DFT results

One Ar atom in amorphous Al2O3 (at one cell's lowest site, centred 2.3 Å from the nearest atom of the undisturbed glass, closest contact Ar to Al 2.47 Å, at rest) was studied in r2SCAN+rVV10 (remark: a learned potential made the glass), where its net Bader charge of the argon atom equals -0.05 e, its maximum host-atom displacement equals 0.32 Å and its strain energy of the glass network equals 0.49 eV.
La2InSi2 [Pbam] (r2SCAN structure, axes c < a < b) was studied in r²SCAN, where its areal ballistic conductance for transport normal to the (001) plane equals 0.340 ×10¹⁵ S/m², its areal ballistic conductance for transport normal to the (100) plane equals 0.148 ×10¹⁵ S/m², its areal ballistic conductance for transport normal to the (010) plane equals 0.182 ×10¹⁵ S/m², its areal ballistic conductance for transport normal to the (110) plane equals 0.156 ×10¹⁵ S/m², its areal ballistic conductance for transport normal to the (101) plane equals 0.300 ×10¹⁵ S/m² and its areal ballistic conductance for transport normal to the (011) plane equals 0.328 ×10¹⁵ S/m².
Within r²SCAN, interstitial boron in the Σ9 (221)[1-10] symmetrical tilt boundary of CsCl-structured NiAl (boundary loaded with 1.35 solute atoms per nm²) (remark: not checked against measurements; a lower structure may exist) is found to have a segregation energy relative to the equivalent site in bulk NiAl (negative if bound), most stable site of -1.97 eV.
Within r2SCAN+rVV10, polar orthorhombic (Pca21) ZrO2 with Lu on 6.25% of the cation sites and compensating vacancies on 1.56% of the O sites ((001) film at -2% biaxial strain, one quasi-random Zr30Lu2O63 cell, single domain, axis 1 the long one and 3 along the polarization as counted from fluorite) (remark: not checked against measurements; functionals disagree widely) is found to have a piezoelectric modulus e33 of -0.83 C m⁻².
Within r2SCAN+rVV10, Mo(CO)6 on fully dehydroxylated α-quartz SiO2(0001), closed by siloxane bridges (coverage 0.70 × 10¹⁴ cm⁻², molecular state) (remark: not checked against measurements) is found to have an energy of adsorption, negative when adsorption is favorable of -0.37 eV.
rutile TiO2 with 2 Ti replaced by Ga and 1 oxygen vacancy in a supercell of 16 formula units (lowest in energy of the arrangements tried, relaxed to σ_ij = 0, Cm space group) was studied in r2SCAN+rVV10 (remark: not checked against measurements), where its O contribution to the valence band maximum equals 0.98 and its fraction of Ti character at the bottom of the conduction band equals 0.94.
Within r2SCAN+rVV10, the reaction Br* + H* → HBr (ligand's removal by adsorbed hydrogen; following HBr → Br* + H*) on clean Rh(111) (in-plane supercell area 0.99 nm²) (remark: not checked against measurements; r2SCAN+rVV10's magnetism here may be an artefact) is found to have an energy of reaction to the separated products of 2.54 eV.
Within RPBE, an ordered alloy with Si on 1 of 8 As sites in GaAs [F-43m] (neutral Ga8As7Si cell of symmetry F-43m, in tension along [111], other stresses relaxed) is found to have a true stress in tension at 1% strain of 0.95 GPa, a true stress in tension at 2.5% strain of 2.34 GPa, a true stress in tension at 5% strain of 4.57 GPa, a true stress in tension at 7.5% strain of 6.57 GPa, a true stress in tension at 10% strain of 8.26 GPa and a true stress in tension at 12.5% strain of 9.48 GPa.